bare wurtzite ZnO(10-10), ordered monolayer of the thiol C7H8S (R-SH → RS* + H*, R = benzyl, H* on a surface anion), 3.98 molecules per nm², 2 per cell; r²SCAN+rVV10 on rev-vdW-DF2 geometries (remark: this kind of calculation missed its lab check; such changes were mostly too negative); coating-induced vacuum level shift without band bending: -0.53 eV
subsurface interstitial O under the Co/Si-terminated CoSi(100) surface, the most weakly bound atom of an adsorbed layer of 5.1 O atoms/nm² (4 per cell), with the others left on the surface, most stable site up to 2.15 Å deep; RPBE on rescaled rev-vdW-DF2 geometries (remark: the same calculation in rev-vdW-DF2 missed its lab check on pure metals); energy relative to adsorbed O: 1.75 eV
HI on clean monoclinic ZrO2(-111), coverage 0.75 per nm², reacted: split into I (on Zr) and H (on O), 1 I-H bond opened; r²SCAN+rVV10 (remark: not checked against measurements; other products may be lower); ΔE_ads, reactive, from the gas phase (exothermic < 0): -2.22 eV
amorphous Ga-Zn mixed oxide with a molar Ga-to-Zn ratio of 5:1, 13 non-hydroxyl O atoms (those within 4 Å of the defect) at interstitial H (charge -1; as a hydroxyl; nearest metals Ga at 2.3 Å, Ga at 2.4 Å, Ga at 2.6 Å, Zn at 2.7 Å and Ga at 3.1 Å); DFT (r2SCAN) (remark: not checked against measurements; a learned potential made the glass; metals trap two of the electrons; without the cell's charged background, about 0.2 eV higher per unit of positive charge); initial-state contribution to the mean oxygen 1s binding-energy shift from the same atoms in the absence of the defect: -0.19 eV
NiSi2 (space group #225), Zn_Si center, rich limits set by the pure elements or spontaneous vacancies, ignoring other compounds; RPBE on r²SCAN geometries (remark: not checked against measurements); solution energy of Zn under Ni-rich conditions, relative to bulk Zn: -0.75 eV; solution energy of Zn under Si-rich conditions, relative to bulk Zn: -0.28 eV
H-covered GaP(001), 2×2 reconstructed, neutral Te atom on P's site, one H on each dimer, 1.18 nm² cell; HSE06-D3(BJ)//r²SCAN+rVV10 (remark: r2SCAN+rVV10 missed its lab check; includes a rearrangement of the surface; its electronic state is in doubt); segregation energy from the ninth atomic layer to the top atomic layer (a covered site) (negative if favourable): -0.78 eV
Fe (space group #229), cleavage along a (100) plane doped with Sn at Fe sites, 3.22 Sn per nm² or 1 per 4 primitive cells of the plane, neutral cell, cut between atomic planes 1.39 Å apart; r²SCAN on rescaled PBEsol geometries (remark: the same calculation in PBEsol missed its lab check); E_seg per Sn atom (bulk → relaxed cleavage surface, negative values weaken cohesion): -1.81 eV; relative shift of the relaxed separation work from the pure-crystal value: -18.5 %
diamond (C), Au_C center, charge -2, spin 1/2, about Cs symmetry, nucleus: C with 3 C at 1.47 to 1.50 Å and 1 Au at 1.91 Å, 3.07 Å from the atom with the most spin, mean of 2 alike; r²SCAN on HSE06 geometries (remark: in a test radical the isotropic part was over 25% off the all-electron value); A_iso(¹³C): 6.50 MHz; dipolar ¹³C hyperfine coupling constant T (A∥ = a_iso + 2T): 7.30 MHz
monolayer ZrSSe on monolayer ZrSe2, S-Zr-Se from the bottom, in AbC AbC stacking, sites lettered from the bottom, anions in capitals, strained to a common lattice; HSE06 on r²SCAN+rVV10 geometries (remark: not checked against measurements); calculated Eg: 1.07 eV
aqueous cleavage of the Si-O bond of Si(OH)2-O in the ring Si(OH)2O(SiH2O)4 (a cluster model of SiO2) by HF with H3PO4, 3 further explicit waters, etchant at 1 mol/L, its parts already together, associative path; PBE0-D3(BJ)/SMD//B3LYP-D4 (remark: this method missed its lab check); largest free energy barrier at 25 °C measured from the reactants or any preceding minimum: 46.4 kJ mol⁻¹; log10 k (Eyring, per bond, k in s⁻¹, 25 °C, 1 M preassociated etchant): 4.7
TiCl4 adsorbate on the aluminum-terminated (110) face of Al3Ti already covered by 17.1 additional aluminum atoms per square nanometer, 1.4 nm² cell; rev-vdW-DF2 (remark: this method missed its lab check on clean surfaces; includes a transfer of charge that depends on the cell, and is probably overstated); surface binding energy of the adsorbate, Eb (negative if bound): -0.56 eV
a shorted capacitor of wurtzite Al0.67Sc0.33N (0001) between Ti-ended TiN(111) electrodes, 8 cation planes thick, ordered alloy with zigzag chains of the rarer cation, rock-salt TiN strained to fit the film, single domain, with Al in place of the metal of the electrode's first plane at its top interface, polarized away from the top interface; HSE06 band edges on the r²SCAN+rVV10 line-up (remark: this method missed its lab check; the electrode is strained by up to 5.6%; an interface reacted); electron barrier height for polarization directed away from the interface: 0.92 eV; Φn (P pointing toward the interface): 2.05 eV; p-type SBH (polarization away from the interface): 3.29 eV; hole Schottky barrier height with polarization pointing toward the interface: 2.15 eV
a bilayer of GaSe-type Ga2SSe (Se-Ga-Ga-S from the bottom) on HfS2 in AbC AbbA stacking, sites lettered from the bottom, anions in capitals, strained to a common lattice; HSE06 on r²SCAN+rVV10 geometries (remark: not checked against measurements); calculated Eg: 1.47 eV
C diffusion along the Σ19 (331)[1-10] symmetric tilt grain boundary in fcc Cu; DFT (r2SCAN) (remark: this method missed its lab check); relative energy of substitutional C, referenced to the most stable C state there: 1.18 eV; energy penalty for interstitial occupancy by C relative to its most stable state there: 0.00 eV
thermal ALD of Ru on Ru(0001) from Ru(Me-amd)2(CO)2, then HCHO, doses: 10 Pa for 2 s then 100 Pa for 10 s, with 5 s purges, Me-amd: N,N'-dimethylacetamidinate; a mean-field microkinetic model on r²SCAN+rVV10//rev-vdW-DF2 (worse than guessing on published processes) (remark: this model missed its lab check; the precursor already loosens a ligand as it lands; the model has no sink for the precursor's carbon, so any that stays limits growth; no growth of Ru, with solid C favoured; that may be false, as this functional puts deposition too far uphill); net areal density of Ru atoms added per cycle at 200 °C: 0.028 atoms/nm²
interstitial B at the (211) twin boundary in C11b MoSi2, one solute atom per 0.85 nm²; DFT (r2SCAN) (remark: not checked against measurements); most negative segregation energy from an interstitial site in bulk MoSi2 (negative if segregation is favoured): -1.21 eV